Simulation summary

monoclinic C6H4B2N2SeCl6 [C2/c, No. 15], selenium-site antimony
functional: the study of a defect (r2SCAN+rVV10, against HSE06's band edges)
defect formation energy for a midgap Fermi level, minimized over the allowed atomic chemical potentials: 2.42 eV

BiNbO4 [Pnna], Pb on Bi's site
functional: the study of a defect (r2SCAN, against HSE06's band edges)
defect formation energy for a midgap Fermi level, minimized over the allowed atomic chemical potentials: 0.25 eV

low quartz (silicon(IV) oxide), sodium interstitial
functional: the study of a defect (r2SCAN, against HSE06's band edges, with one trapped carrier's self-interaction removed)
defect formation energy for a midgap Fermi level, minimized over the allowed atomic chemical potentials: -0.11 eV
interstitial E_f at EF = Eg/2 (elemental chemical potential): -1.06 eV

wurtzite carborundum, silicon-site iron
functional: the study of a defect (r2SCAN, against HSE06's band edges)
defect formation energy for a midgap Fermi level, minimized over the allowed atomic chemical potentials: 3.10 eV

Cu3Ga3Te4Se2 [C2], Ag on Cu's site
functional: the study of a defect (r2SCAN+rVV10, against HSE06's band edges)
defect formation energy for a midgap Fermi level, minimized over the allowed atomic chemical potentials: 0.11 eV

Mg2CdZn2S5 [I-4m2], S vacancy
functional: the study of a defect (r2SCAN, against HSE06's band edges)
defect formation energy for a midgap Fermi level, minimized over the allowed atomic chemical potentials: 1.67 eV

alpha-YPS, sulfur interstitial
functional: the study of a defect (r2SCAN, against HSE06's band edges)
defect formation energy for a midgap Fermi level, minimized over the allowed atomic chemical potentials: 3.35 eV
interstitial E_f at EF = Eg/2 (elemental chemical potential): 3.35 eV

monoclinic Ag2CdSnSe3S [Cm, No. 8], silver interstitial
functional: the study of a defect (r2SCAN+rVV10, against HSE06's band edges)
defect formation energy for a midgap Fermi level, minimized over the allowed atomic chemical potentials: 0.67 eV
interstitial E_f at EF = Eg/2 (elemental chemical potential): 0.58 eV

cubic ordered Mg0.75Hg0.25Te [P-43m, No. 215], tellurium-site bismuth
functional: the study of a defect (r2SCAN+rVV10, against HSE06's band edges)
defect formation energy for a midgap Fermi level, minimized over the allowed atomic chemical potentials: 2.29 eV

orthorhombic Zr3O3N2 [Cmcm, No. 63], nitrogen interstitial
functional: the study of a defect (r2SCAN, against HSE06's band edges)
defect formation energy for a midgap Fermi level, minimized over the allowed atomic chemical potentials: 3.30 eV
interstitial E_f at EF = Eg/2 (elemental chemical potential): 2.27 eV

tetragonal platinous sulfide (PtS) [P42/m, No. 84], copper interstitial
functional: the study of a defect (r2SCAN, against HSE06's band edges)
defect formation energy for a midgap Fermi level, minimized over the allowed atomic chemical potentials: 1.13 eV
interstitial E_f at EF = Eg/2 (elemental chemical potential): 1.07 eV

arsenopyrite-type FeAsSe, iron-site cobalt
functional: the study of a defect (r2SCAN, against HSE06's band edges)
defect formation energy for a midgap Fermi level, minimized over the allowed atomic chemical potentials: -0.74 eV